half-Heusler MgPtSb (F-43m) was studied in DFT-r2SCAN, where its mean on-site interatomic force constant (IFC) for Mg equals 80 N/m, its mean on-site interatomic force constant (IFC) for Pt equals 112 N/m and its mean on-site interatomic force constant (IFC) for Sb equals 133 N/m.